LuIn2Te2S2 (Cm) by PBEsol => ΔHf -0.78 eV atom⁻¹
ordered BaPdTe0.75Se0.25 (Imm2) by HSE06 => ΔHf -1.47 eV atom⁻¹